{"formula": "BaInSb", "sg": "Pnma", "xc": "r²SCAN+rVV10", "antimony 5s band centre (filled states only, Fermi level at zero) [eV]": -9.19, "per-atom electron population of the occupied Sb(5p) states": 4.3, "antimony 5p band centre (filled states only, Fermi level at zero) [eV]": -2.15}
{"formula": "rhombohedral La1 Sc1 Se2", "sg": "R3m", "xc": "DFT (r2SCAN)", "selenium 4p band centre (filled states only, Fermi level at zero) [eV]": -4.64}